Calculated properties

When lanthanum bismuth nitride (La<sub>7</sub>Bi<sub>3</sub>N<sub>2</sub>) (Cmmm) is calculated with r²SCAN, the volume is 28.1 Å³ per atom.